Computed values

crystal  space group  method  net spin moment [μB/atom]
Cu2Pt4SiB2S10  P222_1, orthorhombic  r²SCAN  0.00
CsGe2I6  Fm-3m  r²SCAN  0.00
HfZrAl5Si  Pmm2  r²SCAN  0.00
Li6LaAs3  R-3m, rhombohedral  HSE  0.00
GeSi4As4  I-4  r²SCANh  0.00
MgCd2Sb6  F222, orthorhombic  r²SCAN+rVV10  0.00
LiIr2SnGe2  P63/mmc  r²SCAN  0.00
SrCuO2  Cmcm  r²SCANh  0.00